DFT results

indium gallium zinc oxide in No. 160, Mnᵢ by hybrid DFT (HSE06) (remark: this charge state isn't settled) -> nearest-neighbor Mn-O distance (charge state +2) 2.08 Å